Compound, Space group, Functional, Computed lowest direct bandgap [eV]
potassium silver nickel fluoride (KAgNiF6), "F-43m, cubic", r2SCAN+U, 1.08